| Compound | Space group | Case | Functional | Result |
|---|---|---|---|---|
| V₂B₃ | Cmcm, #63 | boron 1s core state, reference: ZrB2, in space group 191 | r2SCAN meta-GGA | XPS binding energy referenced to E_F 187.84 eV; core-level shift -0.06 eV; ΔBE (initial-state contribution) -0.02 eV; final-state contribution to the CLS -0.05 eV |
| ThAgPO | P4/nmm | holes | HSE06+SOC | (S²σ/τ)_max at T = 300 K subject to abs(S) ≥ 100 μV/K 2.3 ×10¹⁰ W/(m K² s); (S²σ/τ)_max at T = 600 K subject to abs(S) ≥ 100 μV/K 9.3 ×10¹⁰ W/(m K² s) |
| Co₃MnSe₄ | P4̄3m, #215 | - | r2SCAN meta-GGA | mean on-site force constant Φ_ii of Co 120 N/m; mean on-site force constant Φ_ii of Mn 148 N/m; mean on-site force constant Φ_ii of Se 128 N/m |
| Mn₃OF₅ | C2/m, #12 | - | r2SCAN+U | highest lattice vibrational frequency 627 cm-1; average phonon frequency 269 cm-1; θ_D (from mean phonon frequency) 515 K; width of the widest forbidden frequency range between phonon bands 57 cm-1; zero-point vibrational energy (ZPVE) 49.9 meV/atom; c_V(298 K) 0.695 kJ/(kg K) |